Simulation summary

crystal; symmetry; system; theory; result
MoNiAl2; Fm-3m; +1% biaxial strain in the (001) plane; PBEsol; "resistivity times mean free path, ρλ (in the basal plane) 7.043 10⁻¹⁶ Ω m²; resistivity times mean free path, ρλ (along c) 6.955 10⁻¹⁶ Ω m²; mean in-plane stress, positive in tension 2.016 GPa"
YLiAu4; R3m; -; PBEsol; "resistivity times mean free path, ρλ (in the basal plane) 19.86 10⁻¹⁶ Ω m²; resistivity times mean free path, ρλ (along c) 54.74 10⁻¹⁶ Ω m²; Poisson's ratio (Hill average) 0.364; longitudinal speed of sound in a polycrystal 3.449 km/s; transverse speed of sound in a polycrystal 1.593 km/s; elastic Debye temperature 204.9 K"
ScHfN2; R-3m; -; r2SCAN; "resistivity times mean free path, ρλ (in the basal plane) 10.53 10⁻¹⁶ Ω m²; resistivity times mean free path, ρλ (along c) 10.26 10⁻¹⁶ Ω m²"
Ti3Ni; P4/mmm; fixed Zr3Ni cell; r2SCAN; "resistivity times mean free path, ρλ (in the basal plane) 12.53 10⁻¹⁶ Ω m²; resistivity times mean free path, ρλ (along c) 20.75 10⁻¹⁶ Ω m²"
CdVPd2; P4/mmm; on the lattice of MgVPd2; r2SCAN; "resistivity times mean free path, ρλ (in the basal plane) 8.570 10⁻¹⁶ Ω m²; resistivity times mean free path, ρλ (along c) 9.628 10⁻¹⁶ Ω m²"
Hf2ZnN; R-3m; -; r2SCAN; "resistivity times mean free path, ρλ (in the basal plane) 14.09 10⁻¹⁶ Ω m²; resistivity times mean free path, ρλ (along c) 22.13 10⁻¹⁶ Ω m²"
Pt2GaSi; P4/mmm; -; PBEsol; "resistivity times mean free path, ρλ (in the basal plane) 9.438 10⁻¹⁶ Ω m²; resistivity times mean free path, ρλ (along c) 11.56 10⁻¹⁶ Ω m²"
LiAgAl2; P4/mmm; fixed PdAgAl2 cell; PBEsol; "resistivity times mean free path, ρλ (in the basal plane) 11.53 10⁻¹⁶ Ω m²; resistivity times mean free path, ρλ (along c) 9.014 10⁻¹⁶ Ω m²"
NaSnS2; R-3m; -; r2SCAN; "resistivity times mean free path, ρλ (in the basal plane) 16.59 10⁻¹⁶ Ω m²; resistivity times mean free path, ρλ (along c) 38.98 10⁻¹⁶ Ω m²"
AuRh3; P-6m2; -; r2SCAN; "resistivity times mean free path, ρλ (in the basal plane) 5.040 10⁻¹⁶ Ω m²; resistivity times mean free path, ρλ (along c) 6.359 10⁻¹⁶ Ω m²"
WRu2Zn; P4/mmm; -; LDA; "resistivity times mean free path, ρλ (in the basal plane) 8.831 10⁻¹⁶ Ω m²; resistivity times mean free path, ρλ (along c) 55.58 10⁻¹⁶ Ω m²"
CaPtAu2; P4/mmm; -; r2SCAN; "resistivity times mean free path, ρλ (in the basal plane) 19.57 10⁻¹⁶ Ω m²; resistivity times mean free path, ρλ (along c) 29.36 10⁻¹⁶ Ω m²"
LaPt2Sn; R-3m; -; PBEsol; "resistivity times mean free path, ρλ (in the basal plane) 10.27 10⁻¹⁶ Ω m²; resistivity times mean free path, ρλ (along c) 20.62 10⁻¹⁶ Ω m²; Poisson's ratio (Hill average) 0.358; longitudinal speed of sound in a polycrystal 3.454 km/s; transverse speed of sound in a polycrystal 1.625 km/s; elastic Debye temperature 194.3 K"
Au2AgZn; P4mm; -; r2SCAN; "resistivity times mean free path, ρλ (in the basal plane) 9.124 10⁻¹⁶ Ω m²; resistivity times mean free path, ρλ (along c) 10.24 10⁻¹⁶ Ω m²"
TaZnAl2; I4/mmm; -; r2SCAN; "resistivity times mean free path, ρλ (in the basal plane) 14.67 10⁻¹⁶ Ω m²; resistivity times mean free path, ρλ (along c) 16.16 10⁻¹⁶ Ω m²"
ordered Ba0.5Ca0.5Au; P4/mmm; -; PBEsol; "resistivity times mean free path, ρλ (in the basal plane) 13.58 10⁻¹⁶ Ω m²; resistivity times mean free path, ρλ (along c) 14.40 10⁻¹⁶ Ω m²; Poisson's ratio (Hill average) 0.324; longitudinal speed of sound in a polycrystal 2.796 km/s; transverse speed of sound in a polycrystal 1.428 km/s; elastic Debye temperature 160.2 K"